First-principles data

[r²SCAN] Co3IrZr2 (space group No. 166), neutral V(Co) defect, simulation box of 24 atoms: near-Fermi-level density of states (DOS, window half-width ≈ 0.4 eV) = 1.155 states/eV per atom